DFT results

crystal & symmetry & system & theory & remark & defect formation energy [eV] \\
\hline
γ-Ge3N4 & - & neutral missing Ge atom (6-fold site), nitrogen-rich, 28 atoms/cell & SCAN & doubtful: it includes the strain energy of another functional's geometry & 7.1 \\
HfZrCN & R3m, rhombohedral & neutral missing Zr atom, supercell size: 28 atoms, reference: pure elements & PW91 & doubtful: it includes the strain energy of another functional's geometry & 5.0 \\
chalcopyrite ZnGeP2 & - & neutral missing Ge atom, supercell size: 32 atoms, reference: pure elements & PET-MAD-S 1.6 (machine-learned potential) & - & 4.4 \\
Mg6S3SeTe2 & Pmm2, orthorhombic & neutral missing Mg atom (site 2 of 6), supercell size: 24 atoms, reference: pure elements & PBEsol+D3(BJ) & doubtful: it includes the strain energy of another functional's geometry & 5.3 \\